1. AlTeI (P2$_1$/m): HSE06 computed VBM–CBM gap 2.32 eV
2. BaAlGeBi (I4/mmm): PBE computed VBM–CBM gap 0.00 eV
3. BaGeCl$_6$ (P6$_3$/m): HSE06 computed VBM–CBM gap 3.39 eV
4. CdGeAsP (I212121): HSE06 computed VBM–CBM gap 1.06 eV
5. LiScCl$_3$ (Fddd): r2SCAN computed VBM–CBM gap 0.25 eV
6. Ba$_2$AcBiO$_6$ (P2$_1$/c): HSE06 computed VBM–CBM gap 3.40 eV
7. Eu$_3$O$_4$Br (Cmcm): r2SCAN+rVV10 computed VBM–CBM gap 0.08 eV
8. AlSbI$_6$ (C2/c): r2SCAN+rVV10 computed VBM–CBM gap 2.15 eV
9. Fe$_5$Pt$_3$N (I-4m2): r2SCAN computed VBM–CBM gap 0.00 eV
10. GeO$_2$ (Cmc2$_1$): HSE06 computed VBM–CBM gap 5.80 eV; vs measured: GeO2 (rutile, P42/mnm): band gap 4.68 eV
11. CrBr$_2$ (C2/m): r2SCAN computed VBM–CBM gap 1.35 eV
12. LiSnBO$_3$ (P-1): r2SCAN computed VBM–CBM gap 2.65 eV